Computed values

DFT (r2SCAN) gives CaCdHf$_2$O$_6$ [R$\bar{3}$, No. 148] (partner: Ru(0001)) a work of adhesion W$_{ad}$ on Ru(0001) (r2SCAN) of 0.77 J m-2 and a wetting ratio with the ruthenium (0001) surface calculated using the r²SCAN meta-GGA of 0.14.